First-principles data

Formula; Space group; System; Theory; Result
CaMg14Sb; Amm2; 121Sb Mössbauer spectrum; r2SCAN meta-GGA; "δ_IS (Sb, rel. to InSb) -0.69 mm/s; nuclear quadrupole coupling constant of antimony 7.76 mm/s; V_zz at the Sb nucleus -17.7 ×10²¹ V/m²; EFG asymmetry parameter η at the Sb site 0.82"
TmSb; Fm-3m; 121Sb Mössbauer spectrum; r2SCAN+rVV10; "δ_IS (Sb, rel. to InSb) 1.58 mm/s; nuclear quadrupole coupling constant of antimony 0.00 mm/s"
Ti6RhSb2; P-62m; 121Sb Mössbauer spectrum; r2SCAN meta-GGA; "δ_IS (Sb, rel. to InSb) 2.09 mm/s; nuclear quadrupole coupling constant of antimony -2.62 mm/s; V_zz at the Sb nucleus 5.98 ×10²¹ V/m²; EFG asymmetry parameter η at the Sb site 0.00"
InBa2SbTe5; Pnma; recoil-free γ-ray resonance absorption by antimony-121; r2SCAN+rVV10; "δ_IS (Sb, rel. to InSb) -6.30 mm/s; nuclear quadrupole coupling constant of antimony 3.71 mm/s; V_zz at the Sb nucleus -8.47 ×10²¹ V/m²; EFG asymmetry parameter η at the Sb site 0.19"
scandium tin antimonide (Sc6Sn2Sb); P-62m; recoil-free γ-ray resonance absorption by antimony-121; r2SCAN meta-GGA; "δ_IS (Sb, rel. to InSb) 1.96 mm/s; nuclear quadrupole coupling constant of antimony 4.47 mm/s; V_zz at the Sb nucleus -10.2 ×10²¹ V/m²; EFG asymmetry parameter η at the Sb site 0.00"
Ba4SbAsI2; P2/m; recoil-free γ-ray resonance absorption by antimony-121; r2SCAN+rVV10; "δ_IS (Sb, rel. to InSb) 1.17 mm/s; nuclear quadrupole coupling constant of antimony -2.08 mm/s; V_zz at the Sb nucleus 4.75 ×10²¹ V/m²; EFG asymmetry parameter η at the Sb site 0.34"
Pb2MnSbO8; C2/m; 121Sb Mössbauer spectrum; r2SCAN meta-GGA; "δ_IS (Sb, rel. to InSb) 7.79 mm/s; nuclear quadrupole coupling constant of antimony 4.38 mm/s; V_zz at the Sb nucleus -9.99 ×10²¹ V/m²; EFG asymmetry parameter η at the Sb site 0.92"
Cd2Na3SbO6; C2/m; recoil-free γ-ray resonance absorption by antimony-121; r2SCAN meta-GGA; "δ_IS (Sb, rel. to InSb) 7.36 mm/s; nuclear quadrupole coupling constant of antimony 0.90 mm/s; V_zz at the Sb nucleus -2.05 ×10²¹ V/m²; EFG asymmetry parameter η at the Sb site 0.49"
Bi2Rb3SbTe6; C2/m; recoil-free γ-ray resonance absorption by antimony-121; r2SCAN+rVV10; "δ_IS (Sb, rel. to InSb) -7.37 mm/s; nuclear quadrupole coupling constant of antimony -0.28 mm/s; V_zz at the Sb nucleus 0.65 ×10²¹ V/m²; EFG asymmetry parameter η at the Sb site 0.03"
Pd5Sb; C2/m; 121Sb Mössbauer spectrum; r2SCAN meta-GGA; "δ_IS (Sb, rel. to InSb) 1.91 mm/s; nuclear quadrupole coupling constant of antimony -2.35 mm/s; V_zz at the Sb nucleus 5.36 ×10²¹ V/m²; EFG asymmetry parameter η at the Sb site 0.51"
SrSb2F12; C2; recoil-free γ-ray resonance absorption by antimony-121; r2SCAN+rVV10; "δ_IS (Sb, rel. to InSb) 9.80 mm/s; nuclear quadrupole coupling constant of antimony -2.23 mm/s; V_zz at the Sb nucleus 5.08 ×10²¹ V/m²; EFG asymmetry parameter η at the Sb site 0.25"
rubidium calcium antimonide (RbCaSb); P4/nmm; recoil-free γ-ray resonance absorption by antimony-121; r2SCAN+rVV10; "δ_IS (Sb, rel. to InSb) 1.34 mm/s; nuclear quadrupole coupling constant of antimony -1.77 mm/s; V_zz at the Sb nucleus 4.03 ×10²¹ V/m²; EFG asymmetry parameter η at the Sb site 0.00"
rubidium magnesium thallium antimonide (Rb2MgTlSb2); Ibam; recoil-free γ-ray resonance absorption by antimony-121; r2SCAN+rVV10; "δ_IS (Sb, rel. to InSb) 0.23 mm/s; nuclear quadrupole coupling constant of antimony -9.74 mm/s; V_zz at the Sb nucleus 22.2 ×10²¹ V/m²; EFG asymmetry parameter η at the Sb site 0.48"
LaAgSb; P63/mmc; 121Sb Mössbauer spectrum; r2SCAN+rVV10; "δ_IS (Sb, rel. to InSb) 1.44 mm/s; nuclear quadrupole coupling constant of antimony 3.73 mm/s; V_zz at the Sb nucleus -8.51 ×10²¹ V/m²; EFG asymmetry parameter η at the Sb site 0.00"
Co2PtSb6; P-31m; 121Sb Mössbauer spectrum; r2SCAN meta-GGA; "δ_IS (Sb, rel. to InSb) -0.59 mm/s; nuclear quadrupole coupling constant of antimony -9.30 mm/s; V_zz at the Sb nucleus 21.2 ×10²¹ V/m²; EFG asymmetry parameter η at the Sb site 0.52"
NpUSbN2; I4mm; recoil-free γ-ray resonance absorption by antimony-121; r2SCAN meta-GGA; "δ_IS (Sb, rel. to InSb) 0.38 mm/s; nuclear quadrupole coupling constant of antimony 5.26 mm/s; V_zz at the Sb nucleus -12.0 ×10²¹ V/m²; EFG asymmetry parameter η at the Sb site 0.06"